Computed values

1. Hf<sub>3</sub>ZnN [#12]: r²SCAN EFG V<sub>zz</sub> (Zn) -4.66 ×10²¹ V/m², (V<sub>xx</sub> − V<sub>yy</sub>)/V<sub>zz</sub> at the Zn site 0.67, magnitude of the Zn quadrupole coupling constant 13.7 MHz, Zn NQR frequency ν<sub>NQR</sub> (highest line) 3.84 MHz, EFG V<sub>zz</sub> (N) -0.78 ×10²¹ V/m², (V<sub>xx</sub> − V<sub>yy</sub>)/V<sub>zz</sub> at the N site 0.96
2. CaMg<sub>3</sub>Ag<sub>2</sub> [#191]: r²SCAN ε<sub>2</sub>^inter(0.5 eV) 96, ε<sub>2</sub>^inter(0.75 eV) 57, ε<sub>2</sub>^inter(1 eV) 24, ε<sub>2</sub>^inter(1.25 eV) 13, ε<sub>2</sub>^inter(1.5 eV) 9.7, ε<sub>2</sub>^inter(2 eV) 8.6